| Compound | Space group | System | Theory | Remark | Result |
|---|---|---|---|---|---|
| zincblende InP | F-43m, #216 | Si_{i}, in the lowest form on its migration path | PBEsol | a rival form or path lies close; the same calculation in r2SCAN missed its lab check | isotropic principal value of the elastic dipole (positive if it expands the crystal) (charge +2, Fermi level at the valence band top) 9.0 eV |
| the (332)[1-10] symmetric tilt grain boundary in θ-CuAl2 | - | - | RPBE | not checked against measurements | work of separation 1.93 J/m² |
| amorphous TiO2 film surface with an areal OH density of 4.1/nm² | - | reaction O-H* + Ru(tmm)(CO)3 → O-Ru(CO)3(tmm·H)* (Ru(tmm)(CO)3 = tricarbonyl(trimethylenemethane)ruthenium) at a full inhibitor layer of acetic acid (bound by AcOH + OH* → C2H3O2* + H2O; 4.1 per nm²), less one molecule per cell,, 1.46 nm² cell, gas at 10 Pa | transition-state theory on optB88-vdW//r2SCAN+rVV10 | not checked against measurements; one patch of a glass that a learned potential made; the product can fall back, so it assumes a further step that takes 1 s; with estimated vibrations | log10 of the net rate per site in s⁻¹, ignoring competing reactions (150 °C) -2.6; log10 of the net rate per site in s⁻¹, ignoring competing reactions (250 °C) -3.5; log10 of the net rate per site in s⁻¹, ignoring competing reactions (350 °C) -5.1 |
| CHCCHCHCHC on CsCl-structured RuSi(110), mixed Ru/Si termination | - | - | r2SCAN+rVV10//rev-vdW-DF2 | the same calculation in rev-vdW-DF2 missed its lab check | formation energy (against CH4(g) and H2(g)) 8.46 eV |
| gaseous diethylselenium (SeEt2) | - | C atom (bonded to 3 H and C; one of 2 alike), isolated molecule | RPBE ΔSCF on r2SCAN+rVV10 geometries | its lab check passed, but lacked some of these elements | core-level C 1s binding energy (from the vacuum level, calibrated to one measured line) 290.61 eV; core-level C 1s binding-energy shift (relative to C bonded to 4 H in gaseous CH4) -0.23 eV |
| the gas-phase reaction SeMe(OiPr) → SeMe + OiPr | - | - | PBE0-D3(BJ) | not checked against measurements | bond dissociation enthalpy at 298 K 215.9 kJ/mol; reaction entropy at 298 K and 1 bar 165 J/(mol K) |
| a-Ga2O3 | - | O atom (bonded to 3 Ga; 3.25 Å from the defect) at interstitial H (charge -1; as a hydroxyl; nearest metals Ga at 2.4 Å, Ga at 2.4 Å, Ga at 2.5 Å, Ga at 2.8 Å and Ga at 3.2 Å) | r2SCAN | such values missed their lab check; a learned potential made the glass; metals trap two of the electrons, and in HSE06 such forms are almost never as stable as charge +1; includes a lasting rearrangement of the glass | quadrupole coupling C_Q of ¹⁷O 6.39 MHz; field-gradient asymmetry η 0.46 |
| a-InGaZnO4 at a low density of 5.24 g/cm³ | - | O atom (bonded to 1 In and 2 Zn; 2.80 Å from the defect) at interstitial H (charge -1; as H on metal; nearest metals Zn at 1.8 Å, In at 1.9 Å, Zn at 2.7 Å, Ga at 2.7 Å and In at 2.8 Å) | LAK on r2SCAN geometries | such values missed their lab check; a learned potential made the glass; usually not the lowest form at this charge; includes a lasting rearrangement of the glass | quadrupole coupling C_Q of ¹⁷O 4.18 MHz |
| N at the Σ5 (001) twist grain boundary in fcc Cu | - | most stable interstitial site, one solute atom per 0.64 nm² | r2SCAN | this method missed its lab check | segregation energy from an interstitial site in bulk Cu (negative if bound) -0.64 eV |
| intermediate species in Si–O bond rupture via F⁻ attack on Si(OH)3-OSiH3 (a molecular model of SiO2) in aqueous medium | - | 3 further explicit waters, etchant at 1 mol/L, associative path; at this point: adduct | ωB97M-V/SMD//B3LYP-D4 | - | Si-O Wiberg bond order (bond to the leaving group) 0.54; intrinsic atomic orbital charge on the central Si 1.90 e; intrinsic atomic orbital charge on the leaving O -1.02 e; Si-F Wiberg bond order (new bond) 0.46 |
| am-SiO2 with a surface OH concentration of 4.1 per nm² | - | surface Si atom (bonded to 3 O, and to C of the adsorbate; 3.5 Å below the adsorbate-free surface's top heavy atom) beside reacted AlEt3 (split into C4H10Al (on O) and C2H5 (on Si)), coverage 0.69 per nm² | r2SCAN on r2SCAN+rVV10 geometries | one small patch, and a learned potential made the glass; the surface is metastable, as it has a lower form; other products may be lower | Bader charge of Si (ground state) 3.11 e; Bader charge of Si (with the core hole, counting its charge) 2.97 e |
| TS of the TiBr3 + HBr abstraction channel in the gas-phase reaction of H atoms with TiBr4 | - | doublet path | ωB97X-D3(BJ) | - | Ti-Br distance (breaking bond) 2.32 Å; Ti-Br Mayer bond order (breaking bond) 1.13; H-Br distance (forming bond) 2.01 Å; H-Br Mayer bond order (forming bond) 0.23 |
| the reaction SiI2N(CH3)2* → N(CH3)2* + SiI2* on Si-terminated tetragonal WSi2(112) | - | - | RPBE//rev-vdW-DF2 | - | activation barrier from the adsorbed reactant 0.09 eV |
| Si2N2O | Cmc2_1, #36 | Va_{N}–B_{Si} pair, charge -1, spin 1/2, about C1 symmetry, nucleus: Si with 1 O at 1.64 Å and 3 N at 1.71 to 1.75 Å, 4.84 Å from the atom with the most spin | r2SCAN on HSE06 geometries | this charge is never the stable one | net spin on the atom (in its Voronoi cell) 0.011 electrons |
| isolated neutral Ne–Hf atom pair | - | lowest electronic state found, positive if the Hf end is positive | scalar-relativistic r2SCAN | - | dipole moment (2 Å apart) -2.05 D; dipole moment (2.2 Å apart) -1.82 D; dipole moment (2.4 Å apart) -1.31 D; dipole moment (2.6 Å apart) -0.99 D; dipole moment (2.8 Å apart) -0.72 D; dipole moment (3 Å apart) -0.73 D |
| Cu_2 cluster on monolayer WSe2 | - | lowest form found, unreacted with the surface | r2SCAN+rVV10 | this method missed its lab check | binding energy per atom against isolated adatoms (positive if bound) 0.53 eV; energy to detach one atom as an isolated adatom 1.06 eV; energy per atom relative to the bulk metal 2.29 eV; binding energy per atom against free atoms (positive if bound) 1.85 eV |
| Gd-doped wurtzite Al0.67Sc0.33N with Gd on 16.7% of cation sites | - | stress-free, one quasi-random Al24Sc16Gd8N48 cell, single domain | r2SCAN | not checked against measurements | piezoelectric constant e33 2.60 C/m²; piezoelectric constant e31 -0.74 C/m²; piezoelectric constant e15 -0.26 C/m²; piezoelectric constant e31,f of a clamped film -2.55 C/m² |
| MgO | Fm-3m, #225 | in shear on (110) along [001], other stresses relaxed | RPBE | not checked against measurements; in r2SCAN an instability sets in before the peak | engineering shear strain at the peak stress 31.5 % |
| intermediate in the aqueous cleavage of the Ge-Si bond of GeH2(SiH3)-SiH3 (a cluster model of SiGe) by OH⁻ with N(CH3)4⁺ | - | 3 further explicit waters, etchant at 1 mol/L, its parts already together, direct path with no adduct; at this point: with the bond broken and a new group on the center | ωB97M-V/SMD//B3LYP-D4 | - | intrinsic atomic orbital charge on the central Ge 0.63 e; intrinsic atomic orbital charge on the leaving Si -0.28 e; Ge-O Wiberg bond order (new bond) 0.73 |
| the transition state of the gas-phase ligand exchange AlH(CH3)2 + SiH3N(CH3)2 → AlH(N(CH3)2)(CH3) + SiH3CH3 | - | singlet path | ωB97X-D3(BJ) | - | magnitude of the imaginary frequency 292 cm-1; Al-Si distance (additional bond between the two reactants) 2.76 Å; Al-Si Mayer bond order (additional bond between the two reactants) 0.16; total Hirshfeld charge on the first reactant's atoms 0.00 e |
| amorphous HfO2 film surface with an areal OH density of 6.7/nm² | - | reaction MoCl5 → MoCl4* + Cl* at a full inhibitor layer of acetic acid (bound by AcOH + OH* → C2H3O2* + H2O; 6.7 per nm²), 1.19 nm² cell, gas at 10 Pa | transition-state theory on HSE06-D3(BJ)//r2SCAN+rVV10 | not checked against measurements; from a constrained structure, not a true saddle; one patch of a glass that a learned potential made; the final products' energy is unknown; with estimated vibrations | log10 of the net rate per site in s⁻¹, ignoring competing reactions (250 °C) -40.5; log10 of the net rate per site in s⁻¹, ignoring competing reactions (400 °C) -31.9; log10 of the net rate per site in s⁻¹, ignoring competing reactions (550 °C) -26.4 |
| an isolated pair of neutral N and Ir atoms | - | lowest electronic state found, relative to the separate atoms | scalar-relativistic Hartree-Fock | not checked against measurements | interaction energy (0.2 Å apart) 8443.8 eV; interaction energy (0.25 Å apart) 5191.7 eV; interaction energy (0.3 Å apart) 3384.4 eV; interaction energy (0.35 Å apart) 2267.6 eV; interaction energy (0.4 Å apart) 1566.4 eV; interaction energy (0.45 Å apart) 1115.8 eV |
| BCl3 adsorbed on bare Ge(100), with buckled dimers (p(2×2)) | - | coverage 0.78 per nm², intact | HSE06-D3//r2SCAN+rVV10 | the same calculation in r2SCAN+rVV10 missed its lab check; partly dissociated, with a bond stretched by over 18%; at best metastable, as a reacted form is lower in r2SCAN+rVV10 | adsorption energy (negative if bound) -1.07 eV |
| tungsten (110) surface, bare before adsorption, with 1.2 × 10¹⁴ H atoms/cm² adsorbed | - | removal of one surface atom as W(g), 0.85 nm² cell | r2SCAN+rVV10 | not checked against measurements; an upper bound | removal energy (at the easiest site found, with any ligands taken from the surface) 10.24 eV |
| gas-phase dissociative ionization e⁻ + EtCOOH → CH2C(O)OH⁺ (rearranged) + CH3 + 2 e⁻ | - | parent molecule: propionic acid | B2GP-PLYP-D3(BJ)//ωB97X-D3(BJ) | this method's mean absolute error is over its lab check's limit | thermochemical threshold energy at 0 K 11.75 eV |
| hydrogen at a Σ5 coincidence-site-lattice symmetric tilt boundary in fcc Rh, (310) plane and [001] tilt axis | - | interstitial, 4.38 solute atoms per nm² | r2SCAN | - | shortest H-Rh distance 1.85 Å; Bader charge of the H solute -0.13 e; expansion normal to the boundary, relative to the clean one 0.09 Å |
| wurtzite GaN:Sc with 33.3% cation substitution and Sc columns running along the c axis | - | stress-free, Ga32Sc16N48 cell, single domain | PBEsol | not checked against measurements | piezoelectric constant e33 1.56 C/m²; piezoelectric constant e31 -0.50 C/m²; piezoelectric constant e15 -0.27 C/m²; piezoelectric constant e31,f of a clamped film -1.27 C/m² |
| TaC | Fm-3m, #225 | bound H–vacancy pair, with the vacancy on the Ta site,, H next to 1 C | RPBE on rescaled r2SCAN geometries | not checked against measurements | binding energy of interstitial H to the vacancy (positive if they attract, without zero-point energy) 1.80 eV; binding energy of interstitial H to the vacancy (positive if they attract, with zero-point energy from r2SCAN) 1.84 eV |
| the second intermediate in the aqueous cleavage of the Ge-O bond of Ge(OH)2F-OSiH3 (a cluster model of SiGe's oxide) by HF2⁻ | - | 3 further explicit waters, etchant at 1 mol/L, associative path; at this point: adduct | B3LYP-D4/C-PCM | - | Ge-O distance (bond to the leaving group) 1.919 Å |
| B2 BeRh | - | r2SCAN structure | HSE06 + Boltzmann transport with a constant mean free path | not checked against measurements | transverse orbital magnetoresistance Δρ/ρ (averaged over three axes, with field times mean free path at 100 T nm) 0.17 %; transverse orbital magnetoresistance Δρ/ρ (averaged over three axes, with field times mean free path at 1000 T nm) 8.0 %; longitudinal orbital magnetoresistance Δρ/ρ (averaged over three axes, with field times mean free path at 100 T nm) 0.058 %; longitudinal orbital magnetoresistance Δρ/ρ (averaged over three axes, with field times mean free path at 1000 T nm) 1.9 % |
| gaseous COCl2 | - | name: carbonyl chloride | binary-encounter-Bethe (BEB) theory on Hartree-Fock orbitals with an ωB97M-V threshold | not checked against measurements | total electron-impact ionization cross section at 100 eV 8.24 Å²; total electron-impact ionization cross section at 200 eV 6.72 Å²; total electron-impact ionization cross section at 500 eV 4.01 Å²; total electron-impact ionization cross section at 1000 eV 2.45 Å² |
| Si adatom on the mixed Al/Sc-terminated Al3Sc(111) surface | - | 1.1 Si atoms/nm², most stable site | rev-vdW-DF2 | - | height of Si above the clean surface's top atoms 1.06 Å; distance from Si to the nearest Al 2.45 Å; Bader charge of Si -1.58 e |